Mo5Si3 (space group C2/c), Mg substituting for Mo (15-fold site), 1 in 20 by DFT (r2SCAN) -> cell parameter a 10.82 Å, lattice constant b 9.650 Å, unit-cell edge length c 4.917 Å, mean distance between the dopant and its 15 nearest neighbours 2.893 Å, ΔV/V (per-atom volumes) 0.591 %
MnCoS3(100) (space group P2_1/m, no. 11), slab thickness = 22.6 Å by DFT (r2SCAN) -> electronic density of states near the Fermi level (within about 0.2 eV) 0.308 states/eV per atom, DOS spin polarization near EF 99.83 %, maximum spin magnetic moment on a single atom 3.734 μB